Task: estimate the r2SCANh result for Ba4HfTi3O12 (R-3m).
Answer: volume per atom 13.9 Å³/atom

Task: estimate the r2SCAN+D4 result for Cl5 H3 N1 Sb1 (P1).
Answer: theoretical Eg (direct) 3.75 eV

Q: What does DFT-PBE give for B3 O6 P1 (C2)?
A: The theoretical Eg (direct) is 4.85 eV.

Task: estimate the DFT (r2SCAN) result for Nb2 Se1 (C2/m).
Answer: formation energy from the elements -0.62 eV atom⁻¹

Q: What does r2SCAN+rVV10 give for Mg1 P1 S4 Tl1 (C2/m)?
A: The ρ is 3.86 g/cm3, the energy above the lowest-energy combination of other phases is 39 meV per atom and the E_coh is 3.61 eV atom⁻¹.

Task: estimate the DFT (r2SCAN) result for Al2 Rh1 (Pnma).
Answer: ρ 5.98 g/cm3, energy above the lowest-energy combination of other phases 49 meV per atom, E_coh 5.04 eV atom⁻¹ and DOS(EF) 0.27 per eV per atom

Q: What does DFT (r2SCAN) give for Ge1 Si2 Th6 (I4/mcm)?
A: The formation energy from the elements is -0.58 eV atom⁻¹.

Task: estimate the r2SCAN+U result for H1 Mn1 O4 P1 (Cc).
Answer: ρ 3.30 g/cm3 and energy above the lowest-energy combination of other phases 2 meV per atom

Q: What does hybrid DFT (HSE06) give for Lu5 Na1 S8 (C2/m)?
A: The theoretical band gap Eg is 2.36 eV.

Task: estimate the DFT (r2SCAN) result for Fe1 Pt1 Sn2 Ta2 (R3m).
Answer: formation energy from the elements -0.32 eV atom⁻¹

Task: estimate the DFT (r2SCAN) result for Pb2MgIrO6 (C2/m).
Answer: magnetic moment 0.00 μB per atom

Task: estimate the DFT (r2SCAN) result for As2 Fe2 K1 (I4/mmm).
Answer: ρ 4.61 g/cm3, E_coh 3.55 eV atom⁻¹ and DOS(EF) 0.39 per eV per atom